Computed values

According to DFT (r2SCAN), BaPdAl4 in Cmcm has a width of the energy range where the principal components of Re ε differ in sign of 0.00 eV and an interband ε_2 averaged over 800–2500 nm of 47.

According to r2SCAN+U+rVV10, MgInVCl6 in C2 has a principal EFG component V_zz at the Mg site of 0.20 ×10²¹ V/m², a quadrupole asymmetry parameter for magnesium of 0.51, an absolute value of eQV_zz/h at the magnesium nucleus of 0.986 MHz, a highest zero-field quadrupole resonance frequency of the Mg nuclei of 0.283 MHz, a principal EFG component V_zz at the In site of -2.13 ×10²¹ V/m² and a quadrupole asymmetry parameter for indium of 0.28.

According to r2SCAN + spin-orbit coupling, NiTa₈C₄S₈ in R3̄m has a magneto-crystalline anisotropy energy density K_MCA of 0.10 MJ/m³, a magnetocrystalline energy of 0.21 meV per magnetic atom and a net spin magnetization of 0.06 T.

At the r2SCAN+rVV10 level, C₂₄H₃₂CuN₄O₆ in P1̄ shows a second-order elastic constant C24 of -14.8 GPa, a second-order elastic constant C25 of -4.3 GPa, a second-order elastic constant C26 of 4.1 GPa, a second-order elastic constant C34 of -2.2 GPa, a second-order elastic constant C35 of -0.7 GPa and a second-order elastic constant C36 of 0.9 GPa.

At the DFT (r2SCAN) level, Li₆Y(BO₃)₃ in P2₁/c shows a Pugh's ratio B/G of 1.94, a speed of longitudinal sound waves of 7.22 km s⁻¹, a shear wave velocity of 3.99 km s⁻¹, a mean acoustic wave velocity of 4.45 km s⁻¹, a Debye temperature of 618 K and a minimum lattice thermal conductivity of 1.8 W m⁻¹ K⁻¹.

According to DFT (r2SCAN), KLaTi₂O₆ in C2/c has an electron effective mass at 3° from the c axis of 2.9 m_e, a m_e* along b of 10 m_e and an electron effective mass m* along a direction tilted 3° from the reciprocal axis a* of 14 m_e.

According to r2SCAN+rVV10, KCuPu₂Te₄ in Cmcm has an average Bader volume of K of 22.0 Å^3, an average Bader volume of Cu of 16.4 Å^3, an average Bader volume of Pu of 23.0 Å^3 and an average Bader volume of Te of 43.3 Å^3.

At the DFT (r2SCAN) level, Ce₃BeCrS₇ in P6₃ shows a ⟨q_Bader⟩(Ce) of 1.91 e, a ⟨q_Bader⟩(Be) of 1.68 e, a ⟨q_Bader⟩(Cr) of 1.36 e and a ⟨q_Bader⟩(S) of -1.25 e.